Calculations on the recoil ejection of TiH from the surface of H/TiN(100) at a coverage of 11.2 atoms/nm² on the initially bare surface (outward-normal kick to the whole TiH group, 4 Ti-N and 1 Ti-H bonds to the surface, Ti 2.67 Å below the highest atom, 0.71 nm² cell, 0 K) with r²SCAN molecular dynamics (remark: not checked against measurements) yield an estimated outward kinetic energy of the ejected TiH after a recoil of 8.857 eV of 0.13 eV, an estimated outward kinetic energy of the ejected TiH after a recoil of 9.344 eV of 0.64 eV and an estimated outward kinetic energy of the ejected TiH after a recoil of 11.42 eV of 2.69 eV.